Calculated properties

Formula	Space group	Functional	Result
Ni4PtFe2	Imm2	PET-OMat-S (machine-learned potential)	bulk modulus 114 GPa
In3Ni2Ag4Au3	P3m1	r2SCAN	volume 18 Å³/atom